Simulation summary

compound, space group, experiment, method, remark, energy of formation [eV/atom]
Sn₆CuAu₅, #164, -, MACE-MPA-0 (machine-learned potential), -, -0.2
ZnSb₂, #205, -, LDA, -, 0.1
Ti₂ZrHf₂N₅, #44, -, LDA, doubtful: it includes the strain energy of another functional's geometry, -2.4
Bi₄SSe₅, #6, -, PBE+D3(BJ), -, -0.4
CdZn₅Mg₂O₈, #6, -, WC, -, -1.8
BiSr₂Ba₂Sb, #44, -, LDA, -, -0.9
purple plague (Al2Au), Fm-3m, formation enthalpy -30.2 kcal/mol (298 K), PBEsol, -, -0.5
yttrium orthoaluminate, #155, "YAlO3 (perovskite, Pnma): formation enthalpy -3.7589 eV/atom (298 K)", MACE-MPA-0+D3(BJ) (machine-learned potential), -, -3.3
Zn₃MgGe₄O₁₂, #5, -, MACE-MPA-0 (machine-learned potential), -, -1.9
Pt₂TiZrTe₈, #10, -, rSCAN, doubtful: it includes the strain energy of another functional's geometry, -0.7
MgGeN2, P3m1, -, MACE-MPA-0 (machine-learned potential), -, -0.4
CsKAgSbCl6, F-43m, -, PBE, -, -1.3